First-principles data

formula & space group & system & method & remark & result & measured \\
\hline
indium gallium telluride (InGa$_5$Te$_6$) & Cm, no. 8 & atomically thin sheet, 1-layer-thick film & hybrid DFT (HSE06) & - & electron affinity 3.32 eV & - \\
TiAl2 & - & (001) film, about 12 Å thick & WC & - & density of states at the Fermi level 0.382 states/eV per atom & - \\
Ru-Cu-Al compound RuCuAl$_2$ & P4/mmm, no. 123 & cadmium-on-aluminum substitution, 1-in-16 replacement & DFT (LDA) & doubtful: it includes the strain energy of another functional's geometry & substitution energy 1.61 eV & - \\
La2ScAlO6 & R-3 & - & DFT-PBEsol & - & formation energy -3.50 eV/atom & - \\
CaFCl & P6$_3$/mmc, no. 194 & (11-20) facet, film thickness 9.8 Å & HSE06@PBE & - & calculated band gap 6.38 eV & - \\
ZrTi3O8 & Cmmm & neutral Ti vacancy (site 2 of 2), 24-atom cell & DFT-PBE & doubtful: the moment doesn't fit the electron count, so bands are partly filled on this k-mesh & net spin moment of the cell 3.66 μB; largest spin moment on one atom 0.948 μB & - \\
Si6CN7 & Pm & middle pair & PBE+D3 & - & net spin moment of the cell 2 μB; largest spin moment on one atom 0.850 μB & - \\
nickel hydride (NiH) & Fm-3m, no. 225 & (110) facet, film thickness 9.1 Å & PET-OMat-S (machine-learned potential) & - & surface energy 1.50 J/m2 & - \\
wurtzite AlN & P63mc & Cd substituting for Al, 1 in 18 & DFT (r2SCAN) & - & net spin moment of the cell 1 μB; largest spin moment on one atom 0.142 μB & - \\
MgMnN2 & I-42d & (110) surface, 6.4 Å film & RPBE & doubtful: it includes the strain energy of another functional's geometry & surface energy 1.18 J/m2 & - \\
Ca-Hg compound Ca$_3$Hg$_2$ & P4/mbm, no. 127 & (100) facet, film thickness 12.6 Å & DFT-PBE & doubtful: it includes the strain energy of another functional's geometry & surface energy 0.72 J/m2 & - \\
Mn-Ir compound Mn$_3$Ir & P6$_3$/mmc, no. 194 & - & vdW-DF-cx & doubtful: it includes the strain energy of another functional's geometry & formation energy -0.21 eV/atom & - \\
ordered Sb$_2$S$_{1.5}$Se$_{0.5}$Te & Pm, no. 6 & atomically thin sheet, 3L & r²SCAN+D4 & - & calculated band gap 0.28 eV & - \\
ordered Al$_{0.2}$Sc$_{0.8}$N & R-3m, no. 166 & neutral oxygen interstitial, 40-atom supercell, elemental reference states & r²SCAN+rVV10 & doubtful: it includes the strain energy of another functional's geometry & formation energy 0.60 eV & - \\
SbSBr & Pnma, no. 62 & - & PBE0 & - & calculated widest gap near the Fermi level 3.014 eV; calculated gap between filled and empty levels 3.014 eV & optical gap 2.2 eV (approximate, light absorption) \\
copper gallium sulfide (CuGaS$_2$) & P3m1, no. 156 & (11-20) facet, film thickness 7.5 Å & DFT (LDA) & doubtful: it includes the strain energy of another functional's geometry & surface energy 0.49 J/m2 & - \\